cubic Ir(111)/orthorhombic BaAg2(011) stack
functional: r2SCAN+rVV10
work of separation: 2.37 J/m2
shortest interatomic distance across the interface: 2.75 Å
work function difference (Ir minus BaAg2): 3.27 eV

trigonal Ge2As2Te5(0001) covered by tetragonal Zr3GeO8(001)
functional: r2SCAN+rVV10 with HSE06 band edges
valence band offset ΔEv (positive if lower in Ge2As2Te5): -3.87 eV
conduction band offset ΔEc (positive if lower in Ge2As2Te5): 1.39 eV

α-Al(110)/rhombohedral LaAlO3(10-14) stack
functional: r2SCAN+rVV10
remark: this method failed a lab check: work of separation
work of separation: 1.73 J/m2

MoIr3/4H-SiC(0001) Schottky contact
functional: r2SCAN meta-GGA
interfacial energy: 0.71 J/m2

Sn3W on amorphous SiO2
functional: r2SCAN with HSE06 band edges
remark: a learned potential made the glass; doubtful
p-type barrier height: 5.001 eV

Zn0.625Cd0.375S/AlP heterostructure on a (110) Zn0.375Mg0.625S substrate
functional: HSE06+SOC
remark: this method failed a lab check: barrier for electrons
conduction band offset ΔEc (positive if lower in Zn0.625Cd0.375S): 0.118 eV

Cmcm HfGe2(010) on Pnma Cs2S(100)
functional: r2SCAN+rVV10
remark: this method failed a lab check: work of separation
work of separation: 0.52 J/m2

cubic SnF3(100)/orthorhombic RuSb2(010) stack
functional: r2SCAN+rVV10
work of separation: 0.47 J/m2
shortest interatomic distance across the interface: 2.37 Å
interface dipole potential: 0.93 eV

orthorhombic VB(010)/rhombohedral Y6WO12(11-20) stack
functional: r2SCAN+rVV10 with HSE06 band edges
remark: this method failed a lab check: a barrier's change between two metals on one substrate
n-type barrier height: 0.24 eV
p-type barrier height: 4.18 eV

Ag3In on amorphous HfSiO4
functional: r2SCAN meta-GGA
remark: a learned potential made the glass; this method failed a lab check: effective work function on HfO₂
WF_eff: 4.177 eV

orthorhombic SrZrO3(010) covered by orthorhombic PtGeSe(010)
functional: r2SCAN+rVV10 with HSE06 band edges
valence band offset ΔEv (positive if lower in SrZrO3): 0.62 eV
conduction band offset ΔEc (positive if lower in SrZrO3): -3.78 eV

Ni2Si/InAlAs2(110) Schottky contact
functional: r2SCAN with HSE06 band edges
remark: this method failed a lab check: a barrier's change between two contacts on one III–V crystal; this method failed a lab check: a barrier's change between two nitrides or other such compounds on Si or Ge
n-type barrier height: 0.40 eV
p-type barrier height: 0.96 eV

YInO3/Ba0.5Sr0.5Sn0.75Ge0.25O3 heterostructure on a (001) Ba0.5Sr0.5Sn0.75Ge0.25O3 substrate
functional: a dielectric-dependent hybrid+SOC
valence band offset ΔEv (positive if lower in Ba0.5Sr0.5Sn0.75Ge0.25O3): 0.553 eV
calculated bandgap of YInO3: 4.775 eV
calculated bandgap of Ba0.5Sr0.5Sn0.75Ge0.25O3: 3.193 eV

Au(001)/C(001) (diamond structure)
functional: r2SCAN+rVV10
interfacial distance: 1.95 Å

tetragonal InGaAs2(001) [zincblende (100)] covered by tetragonal ZnGeAs2(100), coincidence cell 3
functional: HSE06 hybrid DFT
remark: not checked against measurements
valence band offset ΔEv (positive if lower in InGaAs2): 0.04 eV
conduction band offset ΔEc (positive if lower in InGaAs2): 0.50 eV

Fddd TiSi2(010) on P6222 TaGe2(0001)
functional: r2SCAN+rVV10
work of separation: 3.58 J/m2
shortest interatomic distance across the interface: 2.36 Å
work function difference (TiSi2 minus TaGe2): 0.09 eV

tetragonal ZrH2(101)/zircon-type HfSiO4(100) stack
functional: r2SCAN+rVV10
remark: this method failed a lab check: work of separation
work of separation: 1.29 J/m2

tetragonal Sn(110)/SnSe(100) (Pnma) stack
functional: r2SCAN+rVV10 with HSE06 band edges
remark: this method failed a lab check: a barrier's change between two metals on one substrate
n-type barrier height: 0.63 eV
p-type barrier height: 0.35 eV

cubic TaIr3(100)/tetragonal SnO(001) stack
functional: r2SCAN+rVV10
remark: this method failed a lab check: work of separation
work of separation: 2.40 J/m2

largely disordered Lu3Ag gate on a-ZrO2, with 7 O/nm² at the interface
functional: r2SCAN meta-GGA
remark: a learned potential made the glass
vacuum work function of the separated metal slab: 3.644 eV

Hg0.5625Cd0.4375S/MgSe0.9375Te0.0625 on InP(001)
functional: HSE06+SOC
conduction band offset ΔEc (positive if lower in Hg0.5625Cd0.4375S): 1.845 eV
valence band offset ΔEv (positive if lower in MgSe0.9375Te0.0625): 0.295 eV
calculated bandgap of Hg0.5625Cd0.4375S: 1.044 eV
calculated bandgap of MgSe0.9375Te0.0625: 3.183 eV

MAX-phase Ti2AlN(0001)/rhombohedral AgScO2(0001) stack
functional: r2SCAN+rVV10
shortest interatomic distance across the interface: 2.64 Å
interface dipole potential: 1.15 eV

AlP/GaAs0.0625P0.9375 heterostructure on a (001) AlP substrate
functional: HSE06+SOC
conduction band offset ΔEc (positive if lower in AlP): 0.565 eV
valence band offset ΔEv (positive if lower in GaAs0.0625P0.9375): -0.666 eV
calculated bandgap of AlP: 2.250 eV
calculated bandgap of GaAs0.0625P0.9375: 2.148 eV

W(100)/monolayer WS2
functional: r2SCAN+rVV10 with HSE06 band edges
remark: this method failed a lab check: a barrier's change between two contacts, against spectra
n-type barrier height: 0.759 eV
p-type barrier height: 1.307 eV

rhombohedral BaSiF6(11-20) covered by rhombohedral RbTmO2(0001)
functional: r2SCAN+rVV10 with HSE06 band edges
remark: 4f levels left out
valence band offset ΔEv (positive if lower in BaSiF6): 7.97 eV
conduction band offset ΔEc (positive if lower in BaSiF6): 2.77 eV

rhombohedral Sb2Te2Se(0001)/monoclinic Nb2O5(100) stack
functional: r2SCAN+rVV10
work of separation: 0.29 J/m2
shortest interatomic distance across the interface: 3.15 Å
interface dipole potential: -0.22 eV

orthorhombic ScSi(001)/rhombohedral MgAl2Se4(0001) stack
functional: r2SCAN+rVV10 with HSE06 band edges
remark: this method failed a lab check: a barrier's change between two metals on one substrate
n-type barrier height: -0.08 eV
p-type barrier height: 2.04 eV

orthorhombic YSi(010)/orthorhombic TiGe2(010) stack
functional: r2SCAN+rVV10
work of separation: 2.16 J/m2
shortest interatomic distance across the interface: 2.47 Å
work function difference (YSi minus TiGe2): -2.19 eV

I4/mmm Ba2ZnN2(110) on F-43m SiC(110)
functional: r2SCAN+rVV10
work of separation: 1.81 J/m2
shortest interatomic distance across the interface: 1.74 Å
interface dipole potential: -2.68 eV

monolayer Sb2Te3 on Pt(111)
functional: r2SCAN+rVV10 with HSE06 band edges
remark: this method failed a lab check: a barrier's change between two contacts, against spectra
n-type barrier height: 0.017 eV
p-type barrier height: 0.717 eV

largely disordered Mg3Pt gate on a-HfO2, with 2 O/nm² at the interface
functional: r2SCAN meta-GGA
remark: a learned potential made the glass; this method failed its lab check
WF_eff: 3.424 eV

cubic Laves phase PrPt2(111)/δ-Ni2Si(001) stack
functional: r2SCAN+rVV10
work of separation: 3.45 J/m2
shortest interatomic distance across the interface: 2.37 Å
work function difference (PrPt2 minus Ni2Si): -0.97 eV